Computed values

Compound & Space group & Theory & Remark & Mixing energy relative to CaAs and BaAs in the P-62m structure [meV per atom] \\
\hline
orthorhombic Ba5CaAs6 & Amm2, orthorhombic & SCAN+rVV10 & doubtful: it includes the strain energy of another functional's geometry & 13.52 \\